{"formula": "ZrO2 (polar orthorhombic, No. 29) doped with La and W on 12.5% and 6.25% of the cation sites respectively", "case": "no applied stress, random alloy modelled by one Zr26La4W2O64 SQS, single-domain, axis convention: 1 the longest axis, 3 parallel to P on the fluorite-referenced branch", "xc": "DFT-r2SCAN", "remark": "not checked against measurements", "e33 [C/m2]": -2.01, "e31 [C/m2]": -2.73, "e32 [C/m2]": -1.54, "e15 [C/m2]": -0.32, "e24 [C/m2]": 0.49}
{"formula": "Ho-substituted polar orthorhombic Hf0.5Zr0.5O2 with Ho on 12.5% of cation sites and 3.12% of the O sites vacant to compensate it", "case": "no applied stress, random alloy modelled by one Hf14Zr14Ho4O62 SQS, single-domain, axis convention: 1 the longest axis, 3 parallel to P on the fluorite-referenced branch", "xc": "r2SCAN+rVV10", "remark": "not checked against measurements; functionals disagree widely", "e33 [C/m2]": -0.74}
{"formula": "ZrO2 (polar orthorhombic, No. 29) doped with Ge and Ce on 3.12% and 3.12% of the cation sites respectively", "case": "no applied stress, random alloy modelled by one Zr30GeCeO64 SQS, single-domain, axis convention: 1 the longest axis, 3 parallel to P on the fluorite-referenced branch", "xc": "DFT (LDA)", "remark": "not checked against measurements", "e33 [C/m2]": -1.90, "e31 [C/m2]": -1.28, "e32 [C/m2]": -1.80, "e15 [C/m2]": -0.15, "e24 [C/m2]": 0.85}
{"formula": "HfO2 (polar orthorhombic, No. 29) doped with Y and W on 12.5% and 6.25% of the cation sites respectively", "case": "no applied stress, random alloy modelled by one Hf26Y4W2O64 SQS, single-domain, axis convention: 1 the longest axis, 3 parallel to P on the fluorite-referenced branch", "xc": "DFT-HSE06", "remark": "not checked against measurements", "e33 [C/m2]": -1.57, "e31 [C/m2]": -2.46, "e32 [C/m2]": -1.53, "e15 [C/m2]": -0.42, "e24 [C/m2]": 0.40}